DFT results

Si dangling bond (backed by three O) with added S near the interface of SiO2 on Si0.75Ge0.25(001) strained to Si, 3.6 Å from interface 2 on the amorphous SiO2 side / HISS (remark: one site in one model; a lower structure may be missing; the same calculation in HSE06 missed its lab check) / Fermi level position above the Si0.75Ge0.25 VBM where the stable charge state changes between 0 and -1 0.29 eV
Si vacancy near the interface of pseudomorphic Si on Si0.75Ge0.25(001), at a depth of 7.6 Å in the Si0.75Ge0.25 from interface 1, with 1 Ge + 3 Si as nearest neighbors / r2SCAN meta-GGA (remark: one site in one model; the same calculation in HSE06 missed its lab check) / Fermi level position above the Si0.75Ge0.25 VBM where the stable charge state changes between -1 and -2 0.63 eV
interstitial H atom close to the interface of HfO2/SiO2 with Si0.75Ge0.25(001) pseudomorphically strained to Si, located 1.4 Å into the amorphous SiO2 film from interface 1, the upper (001) Si0.75Ge0.25 surface, attached to 2 Si at charge +1 and to 1 Si at charge -1 / r2SCAN meta-GGA (remark: one site in one model; its rebonding leaves an atom further out short of a bond; the same calculation in HSE06 missed its lab check) / Fermi level position above the Si0.75Ge0.25 VBM where the stable charge state changes between 0 and -1 0.48 eV